## aqueous species Hf(C₉H₆NO)(OH)(H₂O)₅²⁺, dodecahedral, singlet, ligand bound by 1 phenolic O and 1 ring N; ligand, in any protonation state: 8-hydroxyquinolinate
B3LYP-D4/C-PCM with no outer waters results
Hf–O(phenolic) bond length: 2.075 Å
Hf–N_ring bond distance: 2.377 Å
Hf–O(hydroxide) bond distance: 2.002 Å
minimum Hf–O(H2O) bond distance: 2.253 Å
longest Hf–water bond distance: 2.369 Å